Calculated properties

YTaN₂ [R-3m, #166] was studied in GGA-PBEsol, where its energy of formation equals -1.56 eV/atom.
ordered Zr₁.₅Ti₁.₅Te₂ [Amm2, #38] was studied in DFT-LDA (remark: doubtful: it includes the strain energy of another functional's geometry), where its energy of formation equals -0.63 eV/atom.
Cd3Sn2ZnO6 [C2] was studied in r2SCAN meta-GGA, where its energy of formation equals -1.17 eV/atom.
Within PET-OMat-S (machine-learned potential), CsYIn₂I₆ [R3, #146] is found to have an energy of formation of -1.21 eV/atom.
Rb₂Li₂MgZnSe₄ [C222, #21] was studied in mBEEF, where its energy of formation equals -1.33 eV/atom.
V₃Cu₂ [I4/mmm, #139] was studied in HSE06 hybrid DFT, where its energy of formation equals 0.04 eV/atom.
Within r2SCAN meta-GGA, Mo₂Pb₃Sb [Fmm2, #42] is found to have an energy of formation of 0.28 eV/atom.
HfNbRu₂N₄ [P3m1, #156] was studied in SevenNet-l3i5 (machine-learned potential), where its energy of formation equals -0.37 eV/atom.
ZrAuGa₂ [P4/mmm, #123] was studied in SCAN, where its energy of formation equals -0.66 eV/atom.
HfSb₂ [I4/mcm, #140] was studied in HSE06 hybrid DFT, where its energy of formation equals -0.51 eV/atom.
Ga5N4Sb [I-4m2] was studied in TPSS (remark: doubtful: it includes the strain energy of another functional's geometry), where its energy of formation equals -0.24 eV/atom.
Zr₂NbMoC₃ [R3m, #160] was studied in r²SCAN+D3(BJ)+SOC, where its energy of formation equals -0.62 eV/atom.
Co₂GaGe [Fm-3m, #225] was studied in MACE-MPA-0 (machine-learned potential), where its energy of formation equals -0.18 eV/atom.
Ge₂Pb₇C [R3m, #160] was studied in optB86b-vdW, where its energy of formation equals 0.67 eV/atom.
BaPb₃Ga₄O₁₀ [P1, #1] was studied in SevenNet-0 (machine-learned potential), where its energy of formation equals -1.70 eV/atom.
Within WC, B4AlN2As3 [R3m] (remark: doubtful: it includes the strain energy of another functional's geometry) is found to have an energy of formation of -0.30 eV/atom.
Within r2SCAN meta-GGA, Hg₃STe₂ [P6₃mc, #186] is found to have an energy of formation of -0.17 eV/atom.
Pb₃MgSe₄ [P4/mmm, #123] was studied in HSE06 hybrid DFT, where its energy of formation equals -0.74 eV/atom.
CaCd₂As₂ [P-3m1, #164] was studied in PET-MAD-S 1.6 (machine-learned potential), where its energy of formation equals -0.75 eV/atom.
Within LAK, Ba₄SbBiO [I4mm, #107] (remark: doubtful: it includes the strain energy of another functional's geometry) is found to have an energy of formation of -1.64 eV/atom.
Cu₃As₂O₈ [P-1, #2] was studied in HSE06 hybrid DFT (remark: not the ground state), where its energy of formation equals -1.06 eV/atom. Measurements on Cu3As2O8 (P21/c) find a formation enthalpy of -1522.6 kJ/mol (298 K).
Hg₂Ge₂Sb₃As [C2, #5] was studied in PET-OMat-S (machine-learned potential), where its energy of formation equals 0.09 eV/atom.
TiZr₂Ru [I4/mmm, #139] was studied in GGA-PBEsol, where its energy of formation equals -0.30 eV/atom.
CsCaP [P4/nmm, #129] was studied in optB88-vdW, where its energy of formation equals -1.06 eV/atom.
Mg₂Cd₃ZnO₆ [C2, #5] was studied in SevenNet-l3i5 (machine-learned potential), where its energy of formation equals -1.55 eV/atom.
RbTl2CO3F [P21/m] was studied in GGA-PBEsol, where its energy of formation equals -1.53 eV/atom.
Ba2CdH6 [Fm-3m] was studied in PET-OMAD-S (machine-learned potential), where its energy of formation equals -0.35 eV/atom.
Cs₄IF₃ [Pm-3m, #221] was studied in GGA-PBEsol, where its energy of formation equals -2.18 eV/atom.
Within r2SCAN meta-GGA, Ta3Mo2 [I4/mmm] is found to have an energy of formation of -0.17 eV/atom.
Within GGA-PBEsol, Ir₃Sn₂Pb [R32, #155] is found to have an energy of formation of -0.04 eV/atom.
Ca₂InIO₆ [R3, #146] was studied in LAK (remark: doubtful: it includes the strain energy of another functional's geometry), where its energy of formation equals -1.83 eV/atom.
Within SevenNet-l3i5 (machine-learned potential), BaSbO₃ [P-1, #2] is found to have an energy of formation of -2.03 eV/atom.